Simulation summary

According to DFT-HSE06, the (Cl(i) + Se(Si)) complex in diamond cubic silicon (space group Fd-3m) (net spin 0 μB at charge +1 and 1 μB at charge 0) (remark: it has rearranged away from the named sites; depends on the cell's size; such values missed their lab check) has a reorganization energy in charge state +1, from the optimized geometry of charge state 0 of 0.02 eV, a mean number of phonons emitted (Huang–Rhys factor) on relaxing in charge state +1 from the charge 0 geometry of 0.56, a 1D effective phonon energy ħΩ, charge +1, +1/0 CCD of 29 meV, a reorganization energy in charge state 0, from the optimized geometry of charge state +1 of 0.01 eV, a mean number of phonons emitted (Huang–Rhys factor) on relaxing in charge state 0 from the charge +1 geometry of 0.52 and a 1D effective phonon energy ħΩ, charge 0, +1/0 CCD of 28 meV.

At the DFT-r2SCAN level, the H(i) defect in beta-silicon carbide (net spin 1 μB at charge 0 and 0 μB at charge -1, in a metastable form at charge 0) (remark: one charge is never the lowest (negative U); such values missed their lab check) shows a reorganization energy in charge state 0, from the optimized geometry of charge state -1 of 0.45 eV, a mean number of phonons emitted (Huang–Rhys factor) on relaxing in charge state 0 from the charge -1 geometry of 6.4, a 1D effective phonon energy ħΩ, charge 0, 0/-1 CCD of 64 meV, a reorganization energy in charge state -1, from the optimized geometry of charge state 0 of 0.44 eV, a mean number of phonons emitted (Huang–Rhys factor) on relaxing in charge state -1 from the charge 0 geometry of 6.2 and a 1D effective phonon energy ħΩ, charge -1, 0/-1 CCD of 65 meV.

At the DD-r2SCAN level, the F(i) defect in alpha-quartz silica (net spin 0 μB at charge +1 and 1 μB at charge 0, in a metastable form at charge +1) (remark: the same atoms are lower as another defect; from an extrapolated curve; such values missed their lab check) shows a reorganization energy in charge state +1, from the optimized geometry of charge state 0 of 4.43 eV.